{"formula": "diamond-cubic germanium", "case": "(As_Ge–V_Ge) defect complex, at the measured lattice, charge -2, spin 1/2, about Cs symmetry, nucleus: Ge with 3 Ge at 2.48 to 2.53 Å, with the most spin, mean of 2 alike", "xc": "r2SCAN on HSE06 geometries", "remark": "probably depends on the cell's size; sensitive to the k-mesh; the isotropic part lacks core polarization", "isotropic ⁷³Ge hyperfine coupling a [MHz]": -158, "axial ⁷³Ge hyperfine coupling b (A∥ = a + 2b) [MHz]": -6.20}
{"formula": "argutite (germanium dioxide)", "case": "(As_Ge–N_O) defect complex, charge +1, spin 1/2, about Cs symmetry, nucleus: Ge with 5 O at 1.86 to 1.88 Å and 1 N at 1.97 Å, 1.97 Å from the atom with the most spin", "xc": "r2SCAN on HSE06 geometries", "remark": "the isotropic part lacks core polarization", "isotropic ⁷³Ge hyperfine coupling a [MHz]": 11.0, "axial ⁷³Ge hyperfine coupling b (A∥ = a + 2b) [MHz]": 0.46}
{"formula": "cubic diamond (carbon)", "case": "(Ge_C–Mg_C) defect complex, charge +1, spin 1/2, about Cs symmetry, nucleus: Ge with 4 C at 1.85 to 2.35 Å and 1 Mg at 2.25 Å, part of the defect, 2.45 Å from the atom with the most spin", "xc": "PBEsol on HSE06 geometries", "remark": "the isotropic part lacks core polarization", "isotropic ⁷³Ge hyperfine coupling a [MHz]": 9.27, "axial ⁷³Ge hyperfine coupling b (A∥ = a + 2b) [MHz]": 0.72}
{"formula": "zincblende Si0.5Ge0.5", "case": "Fe_Si center, an ordered alloy, charge 0, spin 2, about C3v symmetry, nucleus: Ge with 4 Si at 2.39 to 2.40 Å, 6.06 Å from the atom with the most spin, mean of 6 alike", "xc": "HSE", "remark": "the isotropic part lacks core polarization", "isotropic ⁷³Ge hyperfine coupling a [MHz]": -1.36, "axial ⁷³Ge hyperfine coupling b (A∥ = a + 2b) [MHz]": -0.24}
{"formula": "baddeleyite (zirconia)", "case": "(Ge_Zr–Y_Zr) defect complex, charge 0, spin 1/2, about C1 symmetry, nucleus: Ge with 6 O at 1.86 to 2.02 Å, part of the defect, 2.87 Å from the atom with the most spin", "xc": "r2SCAN on HSE06 geometries", "remark": "a lower, rearranged state exists; the isotropic part lacks core polarization", "isotropic ⁷³Ge hyperfine coupling a [MHz]": 5.43, "axial ⁷³Ge hyperfine coupling b (A∥ = a + 2b) [MHz]": 0.21}
{"formula": "α-alumina", "sg": "No. 167", "case": "(Ca_Al–Ge_Al) defect complex, charge +1, spin 1/2, about C1 symmetry, nucleus: Ge with 6 O at 1.88 to 1.92 Å, part of the defect, 5.3 Å from the atom with the most spin", "xc": "DD-PBE0 on HSE06 geometries", "remark": "the isotropic part lacks core polarization", "isotropic ⁷³Ge hyperfine coupling a [MHz]": 0.09, "axial ⁷³Ge hyperfine coupling b (A∥ = a + 2b) [MHz]": -0.03}
{"formula": "w-aluminum nitride", "case": "(Ge_Al–O_N) defect complex, charge +1, spin 1/2, about Cs symmetry, nucleus: Ge with 3 N at 1.89 to 1.90 Å, part of the defect and with the most spin", "xc": "r2SCAN on HSE06 geometries", "remark": "this charge is never the stable one; the isotropic part lacks core polarization", "isotropic ⁷³Ge hyperfine coupling a [MHz]": -562, "axial ⁷³Ge hyperfine coupling b (A∥ = a + 2b) [MHz]": -21.3}
{"formula": "silicon-I", "case": "(Ge_Si–Se_Si) defect complex, charge +1, spin 1/2, about C3v symmetry, nucleus: Ge with 3 Si at 2.37 to 2.38 Å and 1 Se at 2.66 Å, part of the defect and with the most spin", "xc": "r2SCAN on HSE06 geometries", "remark": "probably depends on the cell's size; the isotropic part lacks core polarization", "isotropic ⁷³Ge hyperfine coupling a [MHz]": -9.00, "axial ⁷³Ge hyperfine coupling b (A∥ = a + 2b) [MHz]": -7.17}
{"formula": "quartz (silica)", "sg": "No. 154", "case": "(Ge_Si–Na_i) defect complex, charge 0, spin 1/2, about C1 symmetry, nucleus: Ge with 4 O at 1.82 to 1.91 Å, part of the defect and with the most spin", "xc": "DD-PBE0 on HSE06 geometries", "remark": "this charge is never the stable one; the isotropic part lacks core polarization", "isotropic ⁷³Ge hyperfine coupling a [MHz]": -791, "axial ⁷³Ge hyperfine coupling b (A∥ = a + 2b) [MHz]": -15.5}
{"formula": "4H-silicon carbide", "sg": "No. 186", "case": "(Ge_Si–O_C) defect complex, 4H polytype, charge +1, spin 1/2, on the hexagonal site of C and the quasi-cubic site of Si, about Cs symmetry, nucleus: Ge with 3 C at 1.93 Å, part of the defect and with the most spin", "xc": "PBEsol on HSE06 geometries", "remark": "the isotropic part lacks core polarization", "isotropic ⁷³Ge hyperfine coupling a [MHz]": -157, "axial ⁷³Ge hyperfine coupling b (A∥ = a + 2b) [MHz]": -22.9}
{"formula": "bixbyite yttrium oxide", "case": "(Ge_Y–Hf_Y) defect complex, charge -1, spin 1/2, on the Y site with 6 O at a mean 2.28 Å and the Y site with 6 O at a mean 2.28 Å, about C1 symmetry, nucleus: Ge with 2 O at 1.91 to 1.95 Å, part of the defect and with the most spin", "xc": "r2SCAN on HSE06 geometries", "remark": "the isotropic part lacks core polarization", "isotropic ⁷³Ge hyperfine coupling a [MHz]": -58.0, "axial ⁷³Ge hyperfine coupling b (A∥ = a + 2b) [MHz]": -29.6}
{"formula": "hexagonal lanthanum oxide", "sg": "No. 164", "case": "Ge_La center, charge -2, spin 1/2, about C1 symmetry, nucleus: Ge with 2 O at 1.94 to 1.98 Å and 1 La at 3.25 Å, part of the defect and with the most spin", "xc": "r2SCAN on HSE06 geometries", "remark": "this charge is never the stable one; the isotropic part lacks core polarization", "isotropic ⁷³Ge hyperfine coupling a [MHz]": 38.0, "axial ⁷³Ge hyperfine coupling b (A∥ = a + 2b) [MHz]": -26.5}